Simulation summary

At the EV93 level, Ni₆Cu₅Al intermetallic (space group No. 71) (+2% uniaxial strain along [010]) shows a DOS within ~0.4 eV of E_F of 1.106 states/eV per atom.